1. B-type yttrium(III) oxide, under +3.38% shear between [100] and [010]: hybrid DFT (HSE06) calculated smallest direct gap 5.819 eV; vs observed: unstrained Y2O3 (cubic, Ia-3): band gap 5.6 eV
2. Li₂TaNbO₆ (Amm2, No. 38), +1% (001) biaxial strain, out-of-plane dimension fixed: revPBE0+SOC calculated smallest direct gap 5.908 eV